Simulation summary

Q: What does hybrid DFT (HSE06) give for rhombohedral indium aluminum telluride (In3AlTe6) (No. 146)?
A: The density of states within about 0.2 eV of the Fermi level is 0.087 states/eV per atom.

Task: estimate the DFT (r2SCAN) result for Sn2PbSi5 (Cmm2).
Answer: density of states within about 0.2 eV of the Fermi level 0.044 states/eV per atom